Computed values

## tin silicide SnSi₁₁ in C2
GW (G0W0@PBE) results
calculated minimum direct band gap: 1.105 eV

## Nb4AsP3 in Cc, Cc order with 50% unlike pairs
r2SCAN meta-GGA results
remark: doubtful: it includes the strain energy of another functional's geometry
ΔE relative to the C2 configuration: -1.113 meV/atom

## titanium tin selenide TiSn₃Se₈ in P3̄m1, -2% uniaxial strain along [1-100]
PBE+D3(BJ) results
elastic strain energy: 2.990 meV/atom
uniaxial stress σ (positive in tension): -1.915 GPa

## nickel zinc oxide Ni₄ZnO₅ in C2/m
PBE+U results
unit-cell parameter a: 9.944 Å
b: 2.996 Å
unit cell dimension c: 7.343 Å
∠(a, c) of the conventional cell: 119.5 deg

## tetragonal perovskite strontium stannate, +3% biaxial strain in the (100) plane
rSCAN results
calculated band-gap energy: 2.00 eV
experiment: unstrained SrSnO3 (orthorhombic, Pnma): optical gap 3.88 eV (powder, UV-Vis reflectance)

## Br₃CuPRb₄ in P6̄m2, at 0.5 GPa
DFT (PBE) results
volume per atom: 40.7 Å^3/atom

## Cu2InScO4 in P-3m1, on the lattice of Cu2InAlO4
DFT (PBE) results
elastic constant C33: 466.4 GPa
elastic constant C44: 8.58 GPa
VRH Poisson's ratio: 0.412

## MoNSiW in Pmm2
PET-MAD-S 1.6 (machine-learned potential) results
E_form: -0.12 eV/atom

## GeSi in Pmma, +1% biaxial strain in the (010) plane
GFN1-xTB (tight binding) results
elastic strain energy: 2.022 meV/atom
⟨σ∥⟩ (tension positive): 1.397 GPa

## gallium aluminum arsenide Ga₃AlAs₄ in P3m1, -1.5% uniaxial strain along [0001]
GW (G0W0@PBE) results
calculated minimum direct band gap: 1.280 eV
experiment: Ga0.75Al0.25As (alloy, F-43m): band gap 1.81 eV (film, 300 K, direct, reflectivity)

## BrNSn₂, sheet, +1.6% uniaxial strain in its plane, at right angles to a shortest lattice vector, other dimensions held
DFT (PBE) results
average nearest-neighbor distance ⟨dNN⟩: 2.384 Å
thickness t measured between outermost atomic centres: 8.595 Å
smallest first-neighbour distance of nitrogen: 2.223 Å
maximum first-shell N–neighbour separation r_max: 2.297 Å

## brizziite (sodium antimonate)
HSE06@PBE results
calculated minimum direct band gap: 4.451 eV
experiment: band gap 3.6 eV (ilmenite)

## chromium tungsten nitride CrWN₂ in P6₃/mmc
DFT (PBE) results
remark: doubtful
DOS within ~0.2 eV of EF: 0.614 states/eV per atom

## Al₃AsPSb in P3m1
DFT (PBE) results
frequency of the lowest Γ-point optical mode (negative values denote imaginary frequencies): 55.43 cm⁻¹

## barium hafnium zirconium oxide Ba₂HfZrO₆ in P4/mmm, at 4.5 GPa
MACE-MPA-0 (machine-learned potential) results
volume per atom: 14.7 Å^3/atom

## BCr₆SiSn in P6̄
r2SCAN meta-GGA results
DOS within ~0.2 eV of EF: 0.792 states/eV per atom